Simulation summary

Crystal  Space group  Method  Net moment [μB per atom]
NaScSiO4  Pnma  r²SCAN  0.00